{"formula": "GaAl6As7", "sg": "R3", "case": "neutral Al vacancy (site 2 of 2), 56-atom cell", "xc": "r²SCAN", "net spin moment of the cell [μB]": 3, "largest spin moment on one atom [μB]": 0.332}
{"formula": "Cu₂Sb₂Se₅", "case": "neutral Se antisite on the Cu site (SeCu) in a sheet, calculated in a cell of 36 atoms", "xc": "r2SCAN+SOC", "remark": "doubtful", "work function [eV]": 5.60}